Cu3Ni (space group R-3m) by DFT (PBEsol) → electronic DOS in a window of about ±0.2 eV centered on the Fermi energy 0.515 states/eV per atom, isotropically averaged Drude plasma energy 6.414 eV, in-plane Drude plasma frequency 6.633 eV, intraband plasma energy for polarisation parallel to the c axis 5.950 eV, bulk resistivity × MFP, directional mean 7.266 10⁻¹⁶ Ω m², product of resistivity and electron mean free path in the ab plane 6.340 10⁻¹⁶ Ω m²
β-N4Sn3 by PET-OMat-S (machine-learned potential) → lowest q = 0 optical phonon frequency ν_opt (minus sign if imaginary) -148.2 1/cm
C15 LaPt2 (space group Fd-3m) by DFT (PBEsol) → electronic DOS in a window of about ±0.2 eV centered on the Fermi energy 0.377 states/eV per atom
Cl7ISr4 (space group Pm), fixed Ba4ICl7 cell by DFT-LDA → average nearest-neighbor distance 2.961 Å, average distance from the Sr site to its 9 nearest neighbors 3.231 Å
As2In4PSb (space group P-42m), -1% isotropic strain within the (110) plane by DFT (PBEsol) → cell volume per atom 28.7 A^3/atom
CMnNb (space group I-4m2) by PET-OMat-S (machine-learned potential) → K_0 132 GPa
Ga2Sr (space group P6/mmm) by optB88-vdW (remark: without LO-TO splitting) → highest Γ-point phonon frequency 241 1/cm
C2MoSi (space group P6_3mc), +2% isotropic strain within the (0001) plane by r2SCAN+D3(BJ) (remark: doubtful: the average over energy may be far from the value at the Fermi level itself, and can even change the other way) → electronic DOS in a window of about ±0.2 eV centered on the Fermi energy 0.300 states/eV per atom
As3Ba2PPd4 (space group P4mm), -1% isotropic strain within the (110) plane by DFT (PBE) → cell volume per atom 22.2 A^3/atom
AsCd2I (space group P3m1) by PET-OMAD-S+D3(BJ) (machine-learned potential) → cell volume per atom 31.1 A^3/atom
Ga2SbAs (space group P-4m2) by DFT-LDA → cell volume per atom 24.8 A^3/atom
Te (space group Pm-3m), shear strain of +4.5% between the [110] and [001] directions by DFT (PBEsol) (remark: doubtful) → strain-induced change in total energy 0.585 meV/atom
hcp Sc (space group P63/mmc), at 3 GPa by DFT (PBEsol) → a 3.227 Å, lattice parameter c 4.994 Å, volumetric mass density 3.315 g/cc, average nearest-neighbor distance 3.116 Å, minimum first-shell distance around Sc 3.116 Å, d_max from Sc to its first coordination shell 3.227 Å [expt.: Sc (hcp (A3), P63/mmc) at ambient pressure: a = 3.31, c = 5.25 Å; Sc (hcp, P63/mmc) at ambient pressure: density = 2.985 g/cm³]
LaN4Y3 (space group Cmmm) by PW91 → theoretical energy gap 0.16 eV
Mo3N2 (space group R3m) by PET-OMat-S (machine-learned potential) (remark: without LO-TO splitting) → highest Γ-point phonon frequency 563 1/cm
Si clathrate VIII, external pressure of 1 GPa by DFT (PBE) → effective mass of electrons 0.68 mₑ [expt.: Si (phase not stated) at ambient pressure: electron mass = 0.19 m_e (lowest value of the anisotropic mass)]